HSE06+D3, of the electrons alone, at long wavelengths gives trigonal selenium disulphide (P$\bar{3}$m1) an index of refraction (n) of 4.446 and an optical anisotropy Δn of 2.077.